Task: estimate the r2SCAN+rVV10 result for AlMeCl2 adsorbed on hydroxylated monoclinic ZrO2(-111), with 4.5 bridging OH per nm² (coverage 0.75 per nm², intact) (remark: a bond of the surface opens).
Answer: shortest Cl_ads–Zr_surf bond distance 2.68 Å, shortest Al_ads–O_surf bond distance 1.83 Å, minimum H-bond length, surface O-H···Cl (H···acceptor distance) 2.40 Å, largest Δd(Al-Cl) on adsorption 0.255 Å, largest Δd(Al-C) on adsorption 0.047 Å and largest Δd(C-H) on adsorption 0.006 Å